At the r2SCAN+rVV10 level, Y2Re4Si2BC (C2/m) (remark: doubtful: it includes the strain energy of another functional's geometry) shows an energy of mixing from YRe2SiC and YRe2SiB in the Cmcm structure of -15.28 meV/atom.